Simulation summary

formula	space group	case	functional	remark	surface formation energy [J m-2]
Ti2TaW2Mo4	C2/m	(1 0 0)-oriented surface, 12.7 Å film	LDA	doubtful: it includes the strain energy of another functional's geometry	3.59
Sc5In2Al	I4/mmm	(100) surface, 11.1 Å film	HISS	doubtful: it includes the strain energy of another functional's geometry	1.21
CaMg5Sn6	C2/m	(0 1 0)-oriented surface, 21.5 Å film	HSE	doubtful: it includes the strain energy of another functional's geometry	0.53
Sc2AgGa	P4/mmm	(1 1 0)-oriented surface, 4.7 Å film	SOGGA	doubtful: it includes the strain energy of another functional's geometry	1.41
Ag2CdSiSeTe3	Cm	(0 1 0)-oriented surface, 4.4 Å film	GGA-PBEsol	-	0.31
BiInSe3	Pnma	(0 1 0)-oriented surface, 8.2 Å film	GGA-PBEsol	-	0.34
YCu2Zn	Pnma	(1 0 0)-oriented surface, 3.4 Å film	HSE12+SOC	doubtful: it includes the strain energy of another functional's geometry	1.31
Ba2As	Fm-3m	(110) surface, 16.4 Å film	vdW-DF3-opt2	doubtful: it includes the strain energy of another functional's geometry	0.53
BaLaZn2Si2	P-3m1	(11-20)-oriented surface, 6.4 Å film	MACE-MPA-0 (machine-learned potential)	-	0.92
BaNiSi	Cmce	(0 0 1)-oriented surface, 3.8 Å film	BEEF-vdW	doubtful: it includes the strain energy of another functional's geometry	0.96
Ta4Ir5Zn	P4/mmm	(1 0 1)-oriented surface, 11.4 Å film	r2SCAN+rVV10	doubtful: it includes the strain energy of another functional's geometry	3.28
ZrTiSn	P-62m	(10-10)-oriented surface, 19.3 Å film	PET-MAD-S 1.6 (machine-learned potential)	-	1.93
CV2	Pbcn	(1 1 0)-oriented surface, 10.6 Å film	r²SCAN	-	3.33
Ca5Ag4Zn	P4/mmm	(1 0 1)-oriented surface, 3.6 Å film	LDA	doubtful: it includes the strain energy of another functional's geometry	0.90
WMoIrAg	Pmma	(100) surface, 8.9 Å film	LDA	doubtful: it includes the strain energy of another functional's geometry	2.55
CoPtNi3Al3	P4mm	(1 1 0)-oriented surface, 4.0 Å film	HSE	doubtful: it includes the strain energy of another functional's geometry	1.97
CsLuTe2	R-3m	(11-20) surface, 4.4 Å film	r²SCAN	-	0.25
AgSn	I4/m	(1 1 0)-oriented surface, 15.0 Å film	HSE	doubtful: it includes the strain energy of another functional's geometry	0.42
GaAlAsSb	Cm	(010) surface, 5.3 Å film	LDA	doubtful: it includes the strain energy of another functional's geometry	0.37
Hf2CSb	R-3m	(11-20)-oriented surface, 10.1 Å film	rev-vdW-DF2	doubtful: it includes the strain energy of another functional's geometry	1.90
Lu2Pt	Pnma	(010) surface, 4.6 Å film	GGA-PBEsol	-	0.97
MgY3Ir3Zn2	Amm2	(0 1 0)-oriented surface, 12.2 Å film	r²SCAN	-	1.48
HfZr2N	Immm	(010) surface, 8.8 Å film	r²SCAN	-	1.81
Sc2Ag3Ga2	Cmmm	(1 0 0)-oriented surface, 10.3 Å film	HISS	doubtful: it includes the strain energy of another functional's geometry	1.13
Ba2AgCu	P2_1/m	(0 1 0)-oriented surface, 9.3 Å film	LDA	doubtful: it includes the strain energy of another functional's geometry	0.82
Sn2Te5	C2/m	(1 0 0)-oriented surface, 17.5 Å film	GGA-PBEsol	-	0.14
Zr3Fe	Cmcm	(1 0 0)-oriented surface, 6.5 Å film	HSEsol	doubtful: it includes the strain energy of another functional's geometry	1.92
VRu3	Pm-3m	(111) surface, 6.5 Å film	rMS-RPBEl	doubtful: it includes the strain energy of another functional's geometry	2.53
Au4InGa2	R-3m	(10-11)-oriented surface, 10.9 Å film	MACE-MPA-0 (machine-learned potential)	-	0.42
NbCuTe2	P2_1/m	(0 1 0)-oriented surface, 3.8 Å film	r²SCAN	-	0.51
Ti2GeO6	C2/c	(110) surface, 7.7 Å film	SG4	doubtful: it includes the strain energy of another functional's geometry	0.21
TiRu6Si5	Cmmm	(0 1 0)-oriented surface, 18.7 Å film	vdW-DF3-opt1	doubtful: it includes the strain energy of another functional's geometry	1.82